DFT results

* Ta6VFe in #139, neutral Vac_{Fe} defect, calculated in a cell of 32 atoms: DFT (PBEsol) density of states within about 0.4 eV of the Fermi level 1.092 states/eV per atom
* Au2Bi3 in #194, neutral H_{i} defect, calculated in a cell of 30 atoms: GAM density of states within about 0.4 eV of the Fermi level 0.376 states/eV per atom
* BaPd6Si4 in #187: optB88-vdW density of states within about 0.4 eV of the Fermi level 0.410 states/eV per atom
* AuAgSb in F-43m: r2SCAN+SOC density of states within about 0.4 eV of the Fermi level 0.330 states/eV per atom
* BaAu3Ga2 in #191, Hg_{Au} defect, site fraction 1/18: DFT (PBEsol) density of states within about 0.4 eV of the Fermi level 0.427 states/eV per atom
* Ca2RhPt3Si4 in #115, neutral Ca_{Pt} defect (4-fold site), calculated in a cell of 40 atoms: r2SCAN+SOC density of states within about 0.4 eV of the Fermi level 0.399 states/eV per atom
* Mg2ScNi9 in #166: r2SCAN meta-GGA density of states within about 0.4 eV of the Fermi level 0.865 states/eV per atom, spin polarisation near the Fermi level -42.21 %, largest spin moment on one atom 0.449 μB
* Ru5CoAl6 in #123, neutral V_{Ru} defect (site 2 of 3), calculated in a cell of 24 atoms: MS0 density of states within about 0.4 eV of the Fermi level 0.675 states/eV per atom
* PtCuZn3 in #15, Au_{Cu} defect, site fraction 1/6: r2SCAN meta-GGA density of states within about 0.4 eV of the Fermi level 0.272 states/eV per atom
* Hf6PtSn in #200, Au_{Pt} defect, site fraction 1/4: MVS density of states within about 0.4 eV of the Fermi level 0.808 states/eV per atom
* Sc4CS3 in #139: LDA (VWN) density of states within about 0.4 eV of the Fermi level 0.355 states/eV per atom
* copper germanium telluride (Cu2GeTe3) in #8, Pt_{Cu} defect, site fraction 1/10: DFT (PBEsol) density of states within about 0.4 eV of the Fermi level 0.288 states/eV per atom
* BaScP2O8 in P-3m1, Sb substituting for P, 1 in 6: DFT (PBEsol) density of states within about 0.4 eV of the Fermi level 0.702 states/eV per atom
* ordered Hf0.2Zr0.8N in #139, Nb_{Zr} defect (site 2 of 2), x_Nb = 12.5%: DFT-LDA density of states within about 0.4 eV of the Fermi level 0.344 states/eV per atom
* Mg3Y3Cu2Ga in P-62m: WC density of states within about 0.4 eV of the Fermi level 0.738 states/eV per atom
* SrCaAg2 in P4/mmm: HSE06 hybrid DFT density of states within about 0.4 eV of the Fermi level 0.607 states/eV per atom
* Sc3Co2Zn3 in P-62m: HISS density of states within about 0.4 eV of the Fermi level 0.506 states/eV per atom
* BaIrIn4 in #51, Ge_{In} defect (next to 2 Ir), site fraction 1/16: r2SCAN+SOC density of states within about 0.4 eV of the Fermi level 0.291 states/eV per atom
* Co2ZrSi2 in #139: vdW-DF2 density of states within about 0.4 eV of the Fermi level 0.575 states/eV per atom
* Mg4La2PtCu in #38, Zn_{Cu} defect, site fraction 1/4: optB88-vdW density of states within about 0.4 eV of the Fermi level 0.625 states/eV per atom
* ordered Pd4Se0.5S0.5 in #81: DFT (PBEsol) density of states within about 0.4 eV of the Fermi level 0.576 states/eV per atom, energy of mixing from Pd4Se and Pd4S in the P-421c structure 0.359 meV/atom
* NaPt3O4 in #223, P_{O} defect, site fraction 1/16: DFT (PBEsol) density of states within about 0.4 eV of the Fermi level 0.293 states/eV per atom
* BaSn2Ge2 in #139, neutral C_{i} defect, calculated in a cell of 25 atoms: DFT (PBEsol) (remark: doubtful) density of states within about 0.4 eV of the Fermi level 0.396 states/eV per atom
* Ge7Si2C3 in Cm, neutral Ge vacancy (site 1 of 7), 36-atom cell: GFN1-xTB (tight binding) density of states within about 0.4 eV of the Fermi level 0.184 states/eV per atom